{"formula": "second transition state in the aqueous cleavage of the In-O bond of In(OH)2(H2O)-OSn(OH)3 (a cluster model of an oxide of In, Ga, Zn or Sn, such as IGZO or ITO) by H2O2 (keeping its O-O bond)", "case": "3 further explicit waters, etchant at 1 mol/L, a path on which the metal first binds the new group; at this point: In-O breaks", "xc": "ωB97M-V/SMD//B3LYP-D4", "Wiberg bond index of the In–O bond to the leaving group": 0.07, "central In atomic charge (IAO) [e]": 1.61, "IAO charge on the leaving O [e]": -0.88}